Relaxed structures from a DFT study of an ordered monolayer of the carboxylic acid C19H38O2 (R-COOH → RCOO* + H*, R = octadecyl, H* on a surface anion) on bare AlN(10-10)

They can include metastable forms, forms that only their symmetry keeps from distorting, and reference structures, such as a clean host or a free molecule. Many lattices were held, and may come from another functional. Learned potentials proposed many of the starting structures, and made any amorphous part.

A slab (24 Al, 38 C, 76 H, 24 N and 4 O atoms), relaxed in rev-vdW-DF2 with the first 24 atoms held:
166
Lattice="8.2133 4.3864 0 -2.3426 4.3864 0 0 0 54" pbc="T T F"
N 0.482 2.393 1
N 3.22 3.856 1
N 5.958 5.318 1
Al 1.306 0.851 1.201
Al 4.044 2.313 1.201
Al 6.782 3.775 1.201
Al -1.162 2.178 1.763
Al 1.576 3.64 1.763
N -2.057 3.853 1.84
Al 4.313 5.102 1.763
N 0.681 5.315 1.84
N 3.419 6.777 1.84
N -0.898 1.683 3.64
N 1.839 3.146 3.64
N 4.577 4.608 3.64
Al -0.01 0.019 3.68
Al 2.728 1.481 3.68
Al 5.466 2.944 3.68
Al 0.197 2.927 4.512
Al 2.935 4.389 4.512
N -0.699 4.605 4.535
Al 5.672 5.851 4.512
N 2.039 6.067 4.535
N 4.776 7.529 4.535
Al 4.101 2.206 6.339
N 0.459 2.411 6.327
Al 6.846 3.67 6.347
N 3.215 3.885 6.327
N 5.945 5.345 6.345
Al 1.362 0.735 6.352
Al 1.555 3.663 7.207
Al 4.302 5.125 7.236
N 0.68 5.347 7.223
Al -1.171 2.208 7.264
N 3.406 6.802 7.253
N 6.129 8.264 7.253
Al 2.676 1.439 9.046
Al 5.471 2.948 9.033
N 1.841 3.134 8.984
Al 0.058 0.044 9.089
N -0.893 1.687 9.09
N 4.572 4.606 9.08
Al 0.195 3.009 9.919
Al 2.894 4.367 9.869
N -0.678 4.595 9.897
N 2.048 6.049 9.892
N 4.781 7.525 9.907
Al 5.677 5.864 9.951
H 1.923 6.323 10.879
H 4.599 7.81 10.884
O 2.836 3.731 11.585
O 0.761 2.818 11.717
O 6.03 5.437 11.672
C 1.832 3.253 12.245
O 4.104 6.161 12.605
C 5.294 5.824 12.704
H 3.967 2.379 13.505
H 7.866 4.871 13.564
C 1.994 3.275 13.735
H 2.249 4.321 13.981
C 6.038 5.943 14.015
H 6.526 6.936 13.962
C 3.137 2.374 14.235
H 1.04 3.018 14.217
H 0.428 5.721 14.309
H 6.644 3.893 14.399
C 7.101 4.899 14.362
H 5.286 6.012 14.818
H 4.123 3.855 15.443
H 3.146 6.092 15.423
H -0.979 4.135 15.466
H -0.023 1.878 15.636
C 3.675 2.853 15.584
C 7.74 5.256 15.711
C -1.761 4.287 16.236
C 2.373 6.302 16.186
H 2.841 2.993 16.3
H 1.901 5.329 16.424
H 5.996 7.681 16.408
H 6.942 5.355 16.474
H 5.889 3.43 17.189
H 1.731 1.362 17.341
H 0.681 3.565 17.339
H 4.808 5.629 17.318
C 3.039 6.865 17.441
C -1.102 4.775 17.528
C -0.081 3.8 18.109
C 4.045 5.906 18.072
H 4.606 2.741 18.188
H 0.457 0.591 18.285
H -0.578 2.838 18.34
H 3.534 4.961 18.339
H 5.257 7.417 19.038
H 1.128 5.281 19.119
H 2.381 3.087 19.189
H 6.503 5.228 19.176
C 4.742 6.475 19.307
C 0.618 4.329 19.361
C 5.745 5.509 19.934
C 1.628 3.352 19.958
H -0.141 4.584 20.126
H 3.982 6.755 20.062
H 1.118 2.403 20.214
H 5.23 4.567 20.203
H -1.248 2.629 20.898
H 2.855 4.844 20.935
H -0.002 0.44 21.028
H 4.102 2.651 21.038
C 2.34 3.898 21.195
C 6.449 6.073 21.167
C 3.347 2.924 21.802
C 7.454 5.105 21.788
H 5.693 6.354 21.926
H 1.588 4.17 21.961
H 2.833 1.979 22.064
H 6.939 4.161 22.054
H 0.461 2.221 22.756
H 4.572 4.42 22.775
H -0.637 4.416 22.891
H 3.474 6.612 22.898
C -0.056 1.279 23.023
C 4.056 3.477 23.038
C -1.397 4.696 23.647
C 2.715 6.891 23.657
H -0.814 1.56 23.781
H 3.3 3.755 23.799
H -1.914 3.754 23.913
H 2.198 5.949 23.922
H 2.159 1.817 24.618
H 6.276 4.008 24.628
H 1.068 4.018 24.77
H 5.182 6.205 24.782
C -0.7 5.261 24.885
C 3.415 7.453 24.894
C 0.301 4.296 25.519
C 4.413 6.486 25.529
H 0.88 1.155 25.637
H 4.996 3.349 25.647
H -0.215 3.353 25.783
H 3.896 5.544 25.794
H 1.499 5.81 26.496
H 5.613 8 26.506
H 2.764 3.639 26.679
H 6.876 5.829 26.694
C 0.983 4.867 26.761
C 5.096 7.058 26.772
C 1.979 3.909 27.413
C 6.089 6.1 27.426
H 0.211 5.149 27.503
H 4.323 7.342 27.512
H 1.466 2.961 27.664
H 5.575 5.153 27.677
H -0.956 3.231 28.43
H 3.143 5.428 28.418
H 0.319 1.038 28.633
H 4.425 3.237 28.614
C 2.633 4.48 28.672
C 6.743 6.672 28.685
C -0.481 1.322 29.337
C 3.627 3.519 29.32
H 1.845 4.745 29.4
H 5.955 6.942 29.411
H 3.127 2.589 29.637
H 7.23 4.78 29.653
H -0.002 1.766 30.225
H 4.106 3.963 30.207

A slab (24 Al, 38 C, 76 H, 24 N and 4 O atoms), relaxed in rev-vdW-DF2 with the first 24 atoms held:
166
Lattice="-7.8182 1.4622 0 -0.3952 -5.8486 0 0 0 54" pbc="T T F"
N -2.651 -4.917 1
N -7.731 -1.993 1
N -4.993 -0.531 1
Al -6.907 -3.536 1.201
Al -4.17 -2.074 1.201
Al -1.432 -0.612 1.201
Al -1.557 -3.671 1.763
N -5.19 -3.458 1.84
N -2.452 -1.996 1.84
Al -6.638 -0.746 1.763
Al -3.9 0.716 1.763
N -7.532 0.928 1.84
N -1.293 -4.165 3.64
N -6.374 -1.241 3.64
N -3.636 0.221 3.64
Al -0.405 -5.829 3.68
Al -5.485 -2.905 3.68
Al -2.747 -1.443 3.68
Al -2.936 -4.384 4.512
N -6.57 -4.168 4.535
Al -0.198 -2.921 4.512
N -3.832 -2.706 4.535
N -1.094 -1.244 4.535
Al -5.279 0.003 4.512
N -2.658 -4.89 6.328
Al -6.854 -3.644 6.344
Al -4.108 -2.186 6.35
N -7.751 -1.97 6.344
Al -1.374 -0.72 6.343
N -5.008 -0.509 6.327
Al -4.308 -5.102 7.216
N -5.218 -3.432 7.232
N -2.452 -1.966 7.238
Al -6.644 -0.729 7.238
Al -1.58 -3.646 7.251
N -7.548 0.952 7.257
Al -0.413 -5.826 9.045
N -3.623 0.221 8.998
N -1.307 -4.173 9.092
Al -5.429 -2.901 9.06
Al -2.786 -1.476 9.056
N -6.368 -1.241 9.062
Al -3.025 -4.31 9.912
N -6.553 -4.211 9.891
Al -0.196 -2.912 9.924
N -3.836 -2.694 9.896
N -1.09 -1.258 9.914
Al -5.225 -0.016 9.906
H -6.698 -3.862 10.853
H -1.251 -1.017 10.906
O -7.634 -1.993 11.577
O -3.061 -5.03 11.662
O -4.736 -0.111 11.683
C -3.648 0.245 12.263
C -0.311 -3.237 12.789
O -0.901 -2.203 13.114
H -0.554 -5.291 13.194
H -6.809 -3.189 13.668
C -7.893 -2.963 13.694
H -4.949 -1.638 13.665
C -3.565 0.027 13.749
H -3.264 -2.091 14.009
H -2.537 0.23 14.08
H -4.607 -5.033 14.188
C -4.05 -1.349 14.236
C -0.581 -4.307 15.122
H -1.61 -3.902 15.11
H -0.716 -0.552 15.178
H -5.369 -3.265 15.693
H -7.794 -2.112 15.689
C -4.369 -1.342 15.737
C -0.565 -5.672 15.808
H -5.257 -0.701 15.911
H -6.949 1.257 15.853
H -3.694 -3.33 16.262
C -4.626 -2.734 16.322
H -3.539 -0.865 16.295
H -1.49 -1.853 17.109
C -1.166 -5.667 17.208
H -2.173 -5.203 17.171
H -5.929 -4.728 17.732
C -5.127 -2.714 17.771
H -6.101 -2.185 17.807
C -0.89 -1.222 17.795
H -7.705 -0.23 17.835
H -0.563 -5.027 17.881
H -4.301 -4.614 18.409
C -5.287 -4.108 18.388
H -4.433 -2.114 18.392
H -2.287 -3.262 19.057
H -2.513 -0.755 19.141
C -1.519 -1.245 19.183
C -1.675 -2.652 19.75
H -6.259 -0.271 19.73
C -5.88 -4.097 19.801
H -6.869 -3.595 19.777
H -0.683 -3.144 19.79
H -0.911 -0.632 19.876
C -5.648 0.354 20.409
H -5.245 -3.478 20.465
H -4.657 -0.139 20.461
H -3.076 -4.689 21.01
C -2.307 -2.671 21.138
H -3.298 -2.176 21.094
C -2.471 -4.077 21.707
H -7.055 -1.667 21.71
H -1.479 -4.569 21.759
H -1.695 -2.06 21.83
C -6.284 0.355 21.803
H -7.274 0.85 21.752
C -6.453 -1.045 22.4
H -5.462 -1.537 22.464
H -5.673 0.976 22.487
H -4.11 -3.6 23.032
H -3.478 -0.266 22.97
C -3.117 -4.09 23.089
H -7.869 -3.076 23.684
H -0.281 -2.022 23.724
H -1.889 -0.13 23.734
C -2.884 0.355 23.668
H -2.516 -3.471 23.783
C -7.106 -1.05 23.785
H -6.282 -2.939 24.45
C -7.274 -2.451 24.379
H -6.506 -0.428 24.478
H -4.274 -1.689 24.943
C -3.544 0.347 25.044
H -4.542 0.825 24.973
C -3.694 -1.051 25.639
H -3.352 -4.868 25.737
H -1.115 -3.439 25.687
H -2.694 -1.523 25.718
H -0.459 -0.106 25.666
C -7.936 -2.456 25.758
H -7.095 -4.328 26.447
C -8.093 -3.853 26.361
H -7.348 -1.823 26.45
H -5.07 -3.098 26.923
H -5.369 -0.594 26.928
C -4.365 -1.055 27.011
H -1.956 -4.853 27.642
C -4.496 -2.452 27.615
C -0.951 -5.312 27.733
H -3.489 -2.91 27.69
H -1.239 -1.518 27.658
H -3.79 -0.407 27.7
H -0.381 -4.657 28.42
C -0.692 -0.853 28.355
H -7.504 0.16 28.475
H -5.871 -4.504 28.863
H -6.165 -2.005 28.918
C -5.161 -2.469 28.991
H -4.291 -4.338 29.633
C -5.295 -3.879 29.57
H -2.421 -0.432 29.583
H -2.019 -2.942 29.683
H -4.583 -1.835 29.692
C -1.403 -0.847 29.71
C -1.491 -2.235 30.344
H -0.877 -0.157 30.395
H -0.484 -2.646 30.53
C -5.959 -3.909 30.945
H -6.969 -3.469 30.906
H -2.025 -2.211 31.307
H -5.663 0.91 31.325
H -5.375 -3.333 31.68

A slab (24 Al, 38 C, 76 H, 24 N and 4 O atoms), relaxed in rev-vdW-DF2 with the first 24 atoms held:
166
Lattice="-7.8182 1.4622 0 -0.3952 -5.8486 0 0 0 54" pbc="T T F"
N -2.651 -4.917 1
N -7.731 -1.993 1
N -4.993 -0.531 1
Al -6.907 -3.536 1.201
Al -4.17 -2.074 1.201
Al -1.432 -0.612 1.201
Al -1.557 -3.671 1.763
N -5.19 -3.458 1.84
N -2.452 -1.996 1.84
Al -6.638 -0.746 1.763
Al -3.9 0.716 1.763
N -7.532 0.928 1.84
N -1.293 -4.165 3.64
N -6.374 -1.241 3.64
N -3.636 0.221 3.64
Al -0.405 -5.829 3.68
Al -5.485 -2.905 3.68
Al -2.747 -1.443 3.68
Al -2.936 -4.384 4.512
N -6.57 -4.168 4.535
Al -0.198 -2.921 4.512
N -3.832 -2.706 4.535
N -1.094 -1.244 4.535
Al -5.279 0.003 4.512
N -2.663 -4.898 6.335
Al -6.853 -3.638 6.342
Al -4.116 -2.181 6.335
N -7.738 -1.957 6.344
N -5.015 -0.51 6.325
Al -1.366 -0.727 6.352
Al -1.567 -3.648 7.238
N -5.207 -3.43 7.238
N -2.478 -1.981 7.221
Al -3.926 0.73 7.226
N -7.532 0.966 7.249
Al -6.641 -0.71 7.262
Al -5.49 -2.898 9.019
Al -2.711 -1.428 9.026
N -3.686 0.209 9.021
N -1.279 -4.168 9.06
N -6.354 -1.233 9.099
Al -0.039 -0.018 9.076
Al -2.941 -4.427 9.853
N -6.537 -4.165 9.92
N -3.809 -2.754 9.857
Al -0.258 -2.821 9.903
N -1.126 -1.23 9.883
Al -5.292 -0.001 10.071
H -3.927 -2.466 10.838
H -6.79 -3.838 10.865
O -4.177 -0.542 11.602
O -2.931 -4.845 11.652
O -7.797 -1.955 11.661
O -6.533 -0.118 11.879
C -3.124 -0.044 12.11
C -7.128 -1.107 12.379
H -2.484 -2.801 13.325
H -1.465 -0.607 13.273
C -2.563 -0.632 13.377
H -4.118 -2.141 13.451
C -3.081 -2.007 13.809
H -6.603 -3.422 13.93
C -7.093 -1.309 13.876
H -0.513 -4.537 13.971
H -6.117 -0.934 14.233
H -2.805 0.119 14.154
H -7.849 -0.623 14.306
C -7.355 -2.732 14.359
C -3.054 -2.153 15.335
H -4.35 -3.892 15.389
H -2.617 -4.259 15.499
H -2.054 -1.869 15.721
C -3.396 -3.552 15.845
H -3.76 -1.42 15.774
C -7.334 -2.808 15.886
H -0.341 -0.198 16.027
H -6.42 0.945 16.071
H -0.273 -3.573 16.295
H -6.356 -2.443 16.262
C -7.596 -4.208 16.437
C -3.502 -3.633 17.369
H -2.594 0.119 17.54
H -4.334 0.431 17.45
H -4.294 -2.943 17.72
H -2.558 -3.261 17.817
C -3.783 -5.042 17.893
C -7.652 -4.254 17.963
H -0.683 -1.631 18.085
H -6.767 -0.506 18.171
H -0.61 -5.011 18.321
H -6.693 -3.885 18.378
C -7.549 0.201 18.516
C -3.875 -5.118 19.418
H -4.711 -1.049 19.503
H -2.974 -1.368 19.592
H -4.663 -4.426 19.775
H -2.927 -4.748 19.858
C -3.764 -0.677 19.945
C -7.637 0.156 20.04
H -1.081 -3.06 20.147
H -7.168 -1.949 20.237
H -0.598 -0.597 20.383
H -6.684 0.519 20.475
C -7.945 -1.238 20.584
H -5.106 -2.517 21.549
C -3.857 -0.75 21.469
H -3.372 -2.852 21.649
H -4.638 -0.049 21.824
H -2.906 -0.39 21.911
C -4.158 -2.154 21.996
C -0.221 -2.754 22.108
H -1.486 -4.506 22.201
H -7.574 -3.397 22.299
H -0.999 -2.044 22.453
H -7.086 -0.934 22.547
C -0.534 -4.15 22.644
C -4.261 -2.225 23.52
H -5.517 -3.987 23.596
H -3.785 -4.329 23.703
H -5.043 -1.521 23.869
C -4.57 -3.627 24.046
H -3.312 -1.867 23.968
C -0.635 -4.208 24.168
H -1.497 -0.119 24.255
H -7.584 0.998 24.359
H -1.417 -3.503 24.511
H -7.504 -2.385 24.612
C -0.944 -5.607 24.702
C -4.679 -3.694 25.57
H -5.541 0.393 25.649
H -3.809 0.051 25.765
H -5.461 -2.988 25.914
H -3.731 -3.335 26.02
C -4.595 0.755 26.101
C -1.049 -5.664 26.225
H -1.906 -1.579 26.318
H -0.174 -1.918 26.425
H -1.834 -4.96 26.564
H -7.92 -3.836 26.671
C -0.959 -1.213 26.764
C -4.708 0.699 27.625
H -5.955 -1.069 27.716
H -4.222 -1.4 27.836
H -5.89 -4.445 27.961
H -4.159 -4.782 28.073
C -5.013 -0.698 28.167
C -1.066 -1.261 28.287
H -2.306 -3.032 28.401
H -0.572 -3.359 28.492
H -1.857 -0.562 28.621
H -0.123 -0.883 28.73
C -1.357 -2.657 28.836
C -5.129 -0.749 29.691
H -6.374 -2.538 29.8
H -4.632 -2.86 29.934
H -5.918 -0.048 30.02
H -4.188 -0.377 30.139
C -5.429 -2.152 30.218
C -1.449 -2.707 30.362
H -2.696 -4.493 30.502
H -0.951 -4.819 30.594
H -2.235 -2.007 30.702
H -0.502 -2.332 30.794
C -1.739 -4.109 30.896
H -5.517 -2.167 31.315
H -1.801 -4.122 31.995

A slab (24 Al, 38 C, 76 H, 24 N and 4 O atoms), relaxed in rev-vdW-DF2 with the first 24 atoms held:
166
Lattice="-7.8182 1.4622 0 -0.3952 -5.8486 0 0 0 54" pbc="T T F"
N -2.651 -4.917 1
N -7.731 -1.993 1
N -4.993 -0.531 1
Al -6.907 -3.536 1.201
Al -4.17 -2.074 1.201
Al -1.432 -0.612 1.201
Al -1.557 -3.671 1.763
N -5.19 -3.458 1.84
N -2.452 -1.996 1.84
Al -6.638 -0.746 1.763
Al -3.9 0.716 1.763
N -7.532 0.928 1.84
N -1.293 -4.165 3.64
N -6.374 -1.241 3.64
N -3.636 0.221 3.64
Al -0.405 -5.829 3.68
Al -5.485 -2.905 3.68
Al -2.747 -1.443 3.68
Al -2.936 -4.384 4.512
N -6.57 -4.168 4.535
Al -0.198 -2.921 4.512
N -3.832 -2.706 4.535
N -1.094 -1.244 4.535
Al -5.279 0.003 4.512
N -2.665 -4.895 6.328
Al -6.85 -3.644 6.343
Al -4.114 -2.181 6.345
N -7.739 -1.965 6.327
N -5.012 -0.508 6.344
Al -1.37 -0.723 6.351
Al -4.301 -5.115 7.238
Al -1.569 -3.64 7.218
N -2.479 -1.968 7.236
Al -6.662 -0.721 7.249
N -7.533 0.96 7.24
N -5.204 -3.436 7.251
N -1.282 -4.164 9.002
Al -5.496 -2.904 9.038
Al -2.688 -1.434 9.066
N -6.391 -1.253 9.083
Al -0.046 -0.013 9.061
N -3.627 0.225 9.065
Al -2.89 -4.385 9.902
N -6.561 -4.188 9.903
Al -0.285 -2.849 9.918
N -3.823 -2.737 9.888
N -1.094 -1.231 9.906
Al -5.278 0.003 9.915
H -6.667 -3.942 10.904
H -3.978 -2.413 10.857
O -4.975 -0.597 11.581
O -2.406 -4.487 11.678
O -0.324 -3.588 11.663
C -1.275 -4.234 12.234
C -5.236 -0.038 12.752
O -5.951 -4.697 12.881
H -0.53 -0.037 13.424
H -5.163 -2.032 13.515
C -1.061 -4.801 13.611
C -5.118 -1.005 13.915
H -3.185 -4.626 14.042
H -7.923 -2.972 14.011
H -4.11 -0.874 14.356
H -7.176 -0.692 14.479
C -2.229 -4.585 14.593
H -2.125 -2.413 14.702
C -6.194 -0.783 14.981
H -6.254 -4.518 15.243
H -2.242 -5.427 15.307
C -2.133 -3.281 15.393
H -6.255 -1.691 15.611
H -1.164 -3.257 15.927
H -4.235 -3.051 15.878
C -5.971 0.433 15.875
H -0.247 -0.741 16.307
C -3.268 -3.122 16.411
H -5.017 0.315 16.425
H -3.011 -0.994 16.743
C -7.113 0.632 16.865
H -3.331 -4.044 17.023
H -7.222 -3.092 17.127
C -3.096 -1.921 17.345
H -7.221 -0.273 17.497
C -7.333 -3.995 17.759
H -5.194 -1.647 17.82
H -2.135 -2.017 17.887
H -1.617 -5.142 18.158
H -6.386 -4.084 18.327
C -4.233 -1.756 18.358
C -0.674 -5.255 18.729
H -3.92 0.358 18.708
H -0.364 -3.138 19.036
H -4.328 -2.685 18.955
C -4.043 -0.568 19.305
H -0.406 -0.321 19.343
C -0.488 -4.053 19.649
H -6.144 -0.251 19.732
H -3.096 -0.691 19.866
H -2.587 -3.727 20.056
H -7.361 -2.704 20.215
C -5.197 -0.376 20.292
H -5.264 -4.111 20.636
C -1.645 -3.854 20.623
H -5.324 -1.299 20.892
H -1.31 -1.745 20.955
H -1.778 -4.776 21.225
C -5.006 0.815 21.235
C -1.445 -2.665 21.558
H -7.108 1.152 21.64
H -4.066 0.685 21.806
H -3.543 -2.331 21.968
H -0.502 -2.795 22.123
C -6.168 1.019 22.21
C -2.601 -2.464 22.534
H -6.225 -2.719 22.557
H -6.309 0.097 22.809
H -2.256 -0.356 22.871
H -2.738 -3.386 23.134
C -6.368 -3.642 23.155
C -2.397 -1.277 23.471
H -0.65 -4.756 23.561
H -5.429 -3.777 23.727
H -4.493 -0.928 23.883
H -1.454 -1.412 24.037
C -7.529 -3.434 24.13
C -3.551 -1.07 24.449
H -7.177 -1.326 24.478
H -7.675 -4.356 24.726
H -3.584 -4.815 24.793
H -3.695 -1.994 25.045
C -7.322 -2.249 25.075
C -3.338 0.112 25.391
H -1.599 -3.35 25.498
H -6.38 -2.391 25.64
H -5.43 0.482 25.804
H -2.397 -0.034 25.956
C -0.656 -3.497 26.058
H -0.289 -1.393 26.402
C -4.491 0.326 26.369
H -0.802 -4.419 26.655
H -4.507 -3.424 26.724
C -0.429 -2.315 27.001
H -4.645 -0.599 26.96
C -4.66 -4.347 27.318
H -2.513 -1.937 27.463
H -7.296 -1 27.549
H -6.747 -3.959 27.74
H -3.718 -4.502 27.878
C -1.561 -2.094 28.006
C -5.808 -4.126 28.302
H -1.178 0.006 28.335
H -1.706 -3.013 28.607
H -5.391 -2.038 28.658
C -1.306 -0.911 28.941
H -5.575 0.799 28.893
C -5.569 -2.953 29.254
H -0.343 -1.063 29.463
H -3.389 -0.528 29.474
H -7.667 -2.522 29.675
H -4.637 -3.129 29.821
C -2.417 -0.697 29.968
C -6.728 -2.716 30.221
H -2.528 -1.579 30.621
H -2.212 0.173 30.612
H -6.896 -3.598 30.862
H -6.538 -1.854 30.88

A slab (16 Al, 19 C, 38 H, 16 N and 2 O atoms), relaxed in rev-vdW-DF2 with the first 16 atoms held:
91
Lattice="-5.0804 2.9243 0 -0.3952 -5.8486 0 0 0 54" pbc="T T F"
N -4.994 -0.531 1
N -2.256 0.931 1
Al -4.17 -2.074 1.201
Al -1.432 -0.612 1.201
Al -1.557 -3.671 1.763
N -2.452 -1.996 1.84
Al -3.9 0.716 1.763
N -4.794 2.39 1.84
N -1.293 -4.165 3.64
N -3.636 0.221 3.64
Al -0.405 -5.829 3.68
Al -2.747 -1.443 3.68
Al -2.936 -4.384 4.512
Al -0.198 -2.921 4.512
N -3.832 -2.706 4.535
N -1.094 -1.244 4.535
Al -4.114 -2.181 6.344
Al -1.37 -0.724 6.349
N -5.006 -0.503 6.331
N -2.273 0.95 6.336
Al -1.575 -3.636 7.215
N -2.479 -1.962 7.244
N -4.795 2.411 7.235
Al -3.915 0.732 7.251
N -1.285 -4.171 8.998
Al -0.045 -0.023 9.045
Al -2.695 -1.428 9.073
N -3.649 0.214 9.113
Al -2.905 -4.373 9.877
Al -0.283 -2.855 9.904
N -3.821 -2.731 9.879
N -1.091 -1.236 9.921
H -3.952 -2.428 10.854
O -2.386 -4.504 11.648
O -0.269 -3.707 11.625
C -1.19 -4.459 12.107
H -1.703 -1.145 12.646
H -4.973 -2.926 13.028
C -0.856 -5.36 13.268
C -1.548 -0.544 13.561
H -2.503 -0.022 13.751
H -0.646 -4.721 14.147
H -2.568 -3.052 14.212
H -0.291 -2.025 14.527
C -1.212 -1.447 14.746
C -2.354 -2.406 15.086
H -3.279 -1.819 15.254
H -0.98 -0.829 15.637
H -3.012 0.953 15.766
H -1.146 -3.847 16.171
C -2.084 -3.273 16.316
C -2.828 1.609 16.639
H -4.159 -3.664 16.784
H -1.897 -2.618 17.19
H -3.871 -0.884 17.305
H -1.625 0.181 17.734
C -2.567 0.747 17.874
C -3.702 -0.229 18.183
H -4.645 0.336 18.321
H -2.792 -4.446 18.751
H -4.737 -2.735 18.846
H -2.499 -1.657 19.28
C -3.444 -1.094 19.416
C -4.576 -2.075 19.722
H -0.442 -4.438 19.851
H -3.279 -0.44 20.295
H -0.142 -1.647 20.399
H -3.373 -3.492 20.832
C -4.32 -2.931 20.961
C -5.054 1.936 21.274
H -0.919 -0.427 21.413
H -4.159 -2.27 21.835
H -1.004 -3.492 21.974
H -3.84 0.519 22.369
C -4.785 1.08 22.511
C -0.83 -2.824 22.841
H -1.775 -2.263 22.981
H -4.611 1.742 23.382
H -1.463 0.533 23.572
H -4.687 -1.306 23.94
C -0.55 -3.667 24.085
C -1.672 -4.644 24.434
H -2.615 -4.082 24.587
H -0.369 -2.996 24.947
H -2.298 -1.311 25.188
H -0.04 -0.194 25.525
C -0.984 0.364 25.678
C -2.111 -0.611 26.02
H -3.053 -0.073 26.215
H -1.197 -4.811 26.535
H -1.875 -1.209 26.914

A slab (16 Al, 19 C, 38 H, 16 N and 2 O atoms), relaxed in rev-vdW-DF2 with the first 16 atoms held:
91
Lattice="5.4756 2.9243 0 -2.3426 4.3864 0 0 0 54" pbc="T T F"
N 0.482 2.393 1
N 3.22 3.856 1
Al 1.306 0.851 1.201
Al 4.044 2.313 1.201
Al -1.162 2.178 1.763
Al 1.576 3.64 1.763
N -2.057 3.853 1.84
N 0.681 5.315 1.84
N -0.898 1.683 3.64
N 1.839 3.146 3.64
Al -0.01 0.019 3.68
Al 2.728 1.481 3.68
Al 0.197 2.927 4.512
Al 2.935 4.389 4.512
N -0.699 4.605 4.535
N 2.039 6.067 4.535
Al 4.096 2.204 6.344
N 0.48 2.421 6.337
N 3.196 3.876 6.331
Al 1.371 0.738 6.352
Al 4.298 5.128 7.206
N 3.395 6.795 7.224
Al 1.562 3.667 7.259
N 0.675 5.35 7.258
Al 0.048 0.032 9.037
N 4.579 4.596 8.993
Al 2.679 1.436 9.087
N 1.847 3.145 9.119
Al 0.121 2.985 9.888
Al 2.971 4.412 9.886
N -0.708 4.588 9.897
N 2.051 6.05 9.909
H 1.895 6.341 10.884
O 0.035 2.325 11.644
O 3.555 4.1 11.646
C -0.787 1.515 12.171
H -0.874 4.453 12.856
C -0.413 0.909 13.5
H 1.596 1.701 13.48
H 4.518 2.879 13.61
C 1.1 0.731 13.658
H -0.81 1.58 14.288
H 0.993 3.634 14.397
H 1.188 5.307 14.919
C -0.847 4.584 15.031
H -1.377 3.631 15.237
C 0.661 4.362 15.161
H 1.158 0.901 15.818
H 2.893 2.87 15.94
H 3.138 4.561 16.396
C 1.086 3.892 16.551
C 2.588 3.64 16.676
H 0.537 2.964 16.81
H 0.776 4.642 17.304
H 2.473 6.551 17.465
H -0.4 0.933 17.899
C 3.019 3.206 18.076
C 4.52 2.944 18.194
H 2.462 2.292 18.364
H 2.721 3.981 18.809
H -1.071 2.933 18.98
H -0.803 4.626 19.407
C 2.615 6.908 19.596
C -1.361 3.716 19.708
H 2.055 5.999 19.895
H 4.667 3.304 20.324
H 0.869 2.242 20.502
H 1.136 3.938 20.918
C -0.922 3.297 21.11
C 0.578 3.03 21.224
H 3.994 5.313 21.413
H -1.212 4.081 21.836
H 2.809 1.566 22.033
H 3.073 3.262 22.446
C 1.014 2.62 22.63
C 2.514 2.355 22.752
H 0.455 1.713 22.935
H 0.72 3.409 23.349
H 2.403 5.281 23.58
H 2.659 6.983 23.974
C 2.945 1.948 24.16
C 2.103 6.077 24.289
H 0.046 5.425 24.463
H 2.643 2.736 24.877
H 4.372 4.657 25.121
H -0.868 3.435 25.571
C 2.537 5.687 25.703
C 4.042 5.446 25.818
H 1.986 4.779 26.013
H 2.232 6.483 26.408
H -1.145 2.214 26.835

A slab (16 Al, 19 C, 38 H, 16 N and 2 O atoms), relaxed in rev-vdW-DF2 with the first 16 atoms held:
91
Lattice="-5.0804 2.9243 0 -0.3952 -5.8486 0 0 0 54" pbc="T T F"
N -4.994 -0.531 1
N -2.256 0.931 1
Al -4.17 -2.074 1.201
Al -1.432 -0.612 1.201
Al -1.557 -3.671 1.763
N -2.452 -1.996 1.84
Al -3.9 0.716 1.763
N -4.794 2.39 1.84
N -1.293 -4.165 3.64
N -3.636 0.221 3.64
Al -0.405 -5.829 3.68
Al -2.747 -1.443 3.68
Al -2.936 -4.384 4.512
Al -0.198 -2.921 4.512
N -3.832 -2.706 4.535
N -1.094 -1.244 4.535
Al -1.375 -0.716 6.342
N -5 -0.509 6.335
N -2.274 0.958 6.332
Al -4.111 -2.19 6.35
Al -1.574 -3.636 7.215
N -2.463 -1.953 7.243
N -4.814 2.4 7.234
Al -3.908 0.735 7.252
N -1.296 -4.177 9
Al -5.44 -2.905 9.042
Al -2.784 -1.475 9.072
N -3.624 0.227 9.113
Al -2.958 -4.259 9.881
Al -0.213 -2.97 9.906
N -3.852 -2.69 9.908
N -1.071 -1.287 9.891
H -1.256 -0.991 10.859
O -2.294 -4.702 11.594
O -0.365 -3.517 11.692
C -1.162 -4.427 12.123
H -4.872 -2.847 12.937
H -1.647 -1.084 12.899
C -0.717 -5.27 13.29
C -1.372 -0.432 13.746
H -2.302 0.104 14.011
H -0.395 -4.599 14.107
H -2.287 -2.935 14.439
H -5.1 1.054 14.643
C -0.937 -1.312 14.916
C -2.044 -2.293 15.309
H -2.971 -1.721 15.519
H -0.67 -0.684 15.789
H -2.671 1.066 16.013
H -0.79 -3.745 16.324
C -1.717 -3.168 16.518
C -2.85 -4.128 16.88
H -3.778 -3.546 17.052
H -1.489 -2.522 17.389
H -3.491 -0.769 17.572
H -1.232 0.284 17.945
C -2.167 0.857 18.107
C -3.302 -0.11 18.442
H -4.238 0.463 18.594
H -2.366 -4.338 18.98
H -4.343 -2.603 19.135
H -2.09 -1.539 19.528
C -3.029 -0.97 19.676
C -4.163 -1.941 20.005
H -5.103 -1.372 20.148
H -2.847 -0.312 20.549
H -4.811 1.418 20.706
H -2.951 -3.362 21.101
C -3.892 -2.794 21.243
C -4.63 2.082 21.574
H -0.489 -0.274 21.719
H -3.714 -2.131 22.112
H -0.586 -3.333 22.287
H -3.413 0.665 22.669
C -4.354 1.232 22.814
C -0.402 -2.666 23.153
H -1.343 -2.1 23.299
H -4.172 1.897 23.68
H -1.439 -5.149 23.879
H -4.26 -1.156 24.242
C -5.199 -0.588 24.394
C -1.246 -4.484 24.743
H -2.184 -3.916 24.903
H -5.011 0.08 25.257
H -1.884 -1.145 25.474
H -5.094 -2.97 25.824
C -0.955 -5.334 25.981
C -1.691 -0.458 26.314
H -2.631 0.083 26.517
H -0.77 -4.667 26.843
H -1.459 -1.069 27.2
